DFT results

| crystal | system | method | remark | on-site force constant (stiffest axis, with all other atoms held) [eV/Å²] | on-site force constant (middle axis, with all other atoms held) [eV/Å²] | on-site force constant (softest axis, with all other atoms held) [eV/Å²] |
|---|---|---|---|---|---|---|
| 4H-silicon carbide | substitutional O impurity at the C site complexed with a substitutional S impurity at the C site, 4H polytype, charge 0, C1 symmetry, atom: the defect's O, with 2 Si as neighbours | r2SCAN | the structure may be metastable in r2SCAN | 47.3 | 9.72 | 4.29 |